RhAl [Pm-3m], interstitial F, under 1 bar each of HF and H2, if no compound forms / DFT-r2SCAN (remark: not checked against measurements) / log₁₀ solubility of F (F/host atomic ratio) at 100 °C -53.4 / log₁₀ solubility of F (F/host atomic ratio) at 400 °C -31.6 / log₁₀ solubility of F (F/host atomic ratio) at 800 °C -21.4
cubic CoAl [#221], F interstitial, in equilibrium with HF and H₂ at 1 bar each, compound phases excluded / DFT-r2SCAN (remark: not checked against measurements; run without spin, though r2SCAN would give the crystal moments) / log₁₀ solubility of F (F/host atomic ratio) at 100 °C -61.0 / log₁₀ solubility of F (F/host atomic ratio) at 400 °C -35.6 / log₁₀ solubility of F (F/host atomic ratio) at 800 °C -23.8
Ag [Fm-3m], F trapped at a vacancy, vacancies in equilibrium, under 1 bar each of HF and H2, if no compound forms / DFT-r2SCAN (remark: not checked against measurements; it has a very soft mode at the vacancy, so its vibrations are rough) / log₁₀ solubility of F (F/host atomic ratio) at 100 °C -15.8 / log₁₀ solubility of F (F/host atomic ratio) at 400 °C -9.5 / log₁₀ solubility of F (F/host atomic ratio) at 800 °C -6.5